Computed values

Crystal; Functional; Atomic volume [A^3/atom]
sulphotsumoite (Bi3Te2S); PBE+D3+SOC; 32.2